Calculated properties

Task: estimate the r2SCAN-D4//ωB97X-D3(BJ) result for the gas-phase abstraction MoCp2Cl2 + H → MoCp2Cl + HCl (remark: the same calculation in ωB97M-V missed its lab check on transition metals' reaction enthalpies).
Answer: 298 K reaction enthalpy -135.6 kJ mol⁻¹

Task: estimate the r2SCAN with half a core hole result for the mean spectrum of 8 random O atoms in amorphous oxide of In and Zn in the atomic ratio 1:1 (melt-quench model no. 5, without defects, 1 eV smearing, energy calibration from the experimental ZnO peak position) (remark: such values missed their lab check; a learned potential made the glass).
Answer: photon energy at which the O K-edge absorption cross section first reaches 0.25 Mb 531.47 eV, centroid energy of the O K-edge absorption spectrum between 528 and 548 eV 538.36 eV, photon energy of the 1st of 2 absorption maxima at the oxygen K edge 533.7 eV and O K-edge photoabsorption peak location (no. 2 of 2) 537.9 eV

Q: What does r2SCAN+rVV10 give for the reaction Si-H + CH3OH → Si-OCH3 + H2 of one molecule with one Si-H bond in hydrogenated amorphous silicon, with 10% H (modelled as H12Si108) (at one 1.5 Å bond picked for a low transition state, with the attacked Si bonded to H at 1.50, Si at 2.35, Si at 2.45 and Si at 2.49 Å, and the leaving H to 1 Si, at the transition state) (remark: a learned potential made the glass; other bonds change too)?
A: The imaginary normal-mode frequency with the remainder of the glass matrix immobilized is 111 cm-1, the internuclear distance r between the attacked silicon and the leaving hydrogen is 2.29 angstrom, the r(Si_attacked–O_molecule) is 1.89 angstrom, the internuclear distance r from the transferred H to the O of the attacking molecule is 1.03 angstrom and the r(H···H) between the transferring and leaving atoms is 1.30 angstrom.

Q: What does CCSD(T)//ωB97X-D3(BJ) give for electron-impact dissociative attachment of CrF5 gas forming CrF4 and F⁻ (remark: not checked against measurements; some of this molecule's thresholds have a large triples correction)?
A: The minimum energy thermochemically required for the reaction at 0 K is -1.99 eV.

Q: What does r2SCAN+rVV10 give for antipolar Pbca-HfO2 with 12.5% of the host cations replaced by aluminum and 3.12% of the oxygen sites left vacant to compensate (coherent with the (001) plane of the polar phase at 0% biaxial strain, in its own most stable orientation, one SQS supercell (Hf28Al4O62))?
A: The mean Al charge state from Bader partitioning, positive for electron loss is 2.59 e, the mean Hf charge state from Bader partitioning, positive for electron loss is 2.72 e and the mean O charge state from Bader partitioning, positive for electron loss is -1.40 e.

Task: estimate the HSE06 on r2SCAN+rVV10 geometries result for (Y, Ta)-codoped t-Hf0.5Zr0.5O2 (P42/nmc) with dopants on 6.25% and 6.25% of cation sites, respectively (coherent with the (001) plane of the polar phase at -2% biaxial strain, in its own most stable orientation, one SQS supercell (Hf14Zr14Y2Ta2O64)) (remark: the same calculation in r2SCAN+rVV10 missed its lab check).
Answer: energy referenced to the polar Pca21 film 24.6 meV per formula unit

Q: What does HSE06 hybrid DFT give for the (Zr_Si + O_i) complex in alpha-quartz SiO2 (charge -1, spin 1/2, about C1 symmetry, nucleus: O with 1 Si at 1.68 Å and 1 Zr at 2.05 Å, part of the defect, 2.04 Å from the atom with the most spin)?
A: The l = 1 component of the spin population in the atom's PAW sphere is 0.373 electrons.

Q: What does binary-encounter-Bethe (BEB) theory on G0W0 levels//ωB97X-D3(BJ) give for gaseous Si(OMe)3(dmae) (name: (2-dimethylaminoethoxy)trimethoxysilane) (remark: this method missed its lab check)?
A: The maximum total ionisation cross section by electron impact is 33.1 Å².

Q: What does HSE06 hybrid DFT give for the (C_O + Sn_In) complex in cubic In2O3 (ground-state structure at each charge state q) (remark: the pair may not be bound; its two charges lie on unlike sites or axes; not checked against measurements)?
A: The (+2/0) level relative to the valence band maximum is 2.33 eV, the shift per unit pressure of the (+2/0) defect level measured from the valence band edge, E_T − E_V is -5 meV/GPa and the d(E_C − E_T)/dp, +2/0 level is 42 meV/GPa.

Task: estimate the HSE06 on r2SCAN geometries result for an O atom (of a hydroxyl; neighbours Zn at 2.00 Å (which has 4 O), Zn at 2.08 Å (4 O), Zn at 2.10 Å (4 O); H at 0.972 Å; 0.97 Å from the defect) at interstitial H (charge -1; as a hydroxyl; nearest metals In at 2.5 Å, Zn at 2.5 Å, Zn at 2.6 Å, Zn at 2.6 Å and Zn at 2.7 Å) in amorphous In-Zn oxide (In:Zn = 1:3) (remark: such values missed their lab check; a learned potential made the glass; it may ionize in a larger cell; metals trap two of the electrons, and in HSE06 such forms are almost never as stable as charge +1; includes a lasting rearrangement of the glass).
Answer: NQCC C_Q for ¹⁷O -5.92 MHz and quadrupolar asymmetry 0.33

Task: estimate the r2SCAN with semicore states result for a Ga atom (bonded to 6 O at 1.91 to 2.30 Å) in Ga2O3 with an amorphous structure (defect-free quenched configuration #7) (remark: such values missed their lab check; a learned potential made the glass; the sign means little, as η is near 1).
Answer: ⁷¹Ga C_Q 12.7 MHz

Task: estimate the RPBE on rescaled rev-vdW-DF2 geometries result for Pd(100) with subsurface interstitial P (areal phosphorus concentration 1.6 nm⁻², lowest-energy configuration with the atom in the first 2.15 Å below the surface) (remark: the same calculation in rev-vdW-DF2 missed its lab check on pure metals; a host atom moved far off its site; metastable, as a structure with a displaced host atom lies lower).
Answer: P absorption energy E_abs referenced to gas-phase PH3 − 3/2 H2 (negative values are exothermic) -1.61 eV and energy with respect to surface-adsorbed P 0.86 eV